First-principles data

At the r2SCAN+U level, alluaudite-type NaCo3(HAsO4)2(AsO4) shows a magnetic moment of 0.00 μB/atom. At the r²SCAN level, monoclinic KCuNiSe3 [#11] shows a magnetic moment of 0.04 μB/atom. According to r²SCAN, monoclinic K2MnRh2S6 [#12] has a magnetic moment of 0.00 μB/atom. According to r²SCAN, Sc6MgFe2 [Immm] has a magnetic moment of 0.20 μB/atom.